DFT results

r2SCAN run on BaRu (P63/mmc) finished: ρ_0λ along c = 4.696 10⁻¹⁶ Ω m²
PBEsol run on AlB2-type vanadium diboride finished: ρ_0λ along c = 6.294 10⁻¹⁶ Ω m²
r2SCAN run on SrMgTaPt2 (I-4m2) finished: ρ_0λ along c = 15.87 10⁻¹⁶ Ω m²
PBEsol run on In2Ag2MgBa (P-3m1) finished: ρ_0λ along c = 48.17 10⁻¹⁶ Ω m²